compound, system, method, remark, result
Si₂Ge≡Ge• centre near the SiO2/relaxed Si0.5Ge0.5(001) interface, "0.5 Å into the Si0.5Ge0.5 from interface 2, total charge 0, reaction: Ge-H + NH3 → Ge-NH2 + H2", HSE06 hybrid DFT, one path at one site in one model; the bonds that change differ from those named; an end point may not be fully relaxed; not checked against measurements, energy of the initial state relative to the neutral passivated site alone and NH3 in the gas 0.19 eV; energy of the transition state relative to the neutral passivated site alone and NH3 in the gas 1.70 eV; energy of the final state relative to the neutral passivated site alone and NH3 in the gas 1.45 eV
"near-interface As dangling-bond trap with Al, Ga and In back bonds (one of each) for Al2O3 on As-terminated In0.5Ga0.5As(001)", "1.0 Å into the In0.5Ga0.5As from interface 2, the lower As-terminated (001) face of In0.5Ga0.5As against Al2O3, total charge 0, reaction: As-H + NH3 → As-NH2 + H2", HSE06 hybrid DFT, one path at one site in one model; an end point may not be fully relaxed; not checked against measurements, energy of the initial state relative to the neutral passivated site alone and NH3 in the gas 0.32 eV